DFT results

tetragonal Pt5CdP (space group P4/mmm) was studied in PBEsol+SOC, where its electronic density of states near the Fermi level (within about 0.4 eV) equals 0.476 states/eV per atom.
Si5C (space group P2/m) was studied in HSE06, where its electronic density of states near the Fermi level (within about 0.4 eV) equals 0.051 states/eV per atom.
P at the Te position in rhombohedral nickel(II) telluride (space group R3m) (1-in-15 replacement) was studied in PBEsol, where its electronic density of states near the Fermi level (within about 0.4 eV) equals 0.519 states/eV per atom.
Li substituting for Ag in LaYAg2 (space group Fm-3m) (1 in 16) was studied in r2SCAN, where its electronic density of states near the Fermi level (within about 0.4 eV) equals 0.858 states/eV per atom.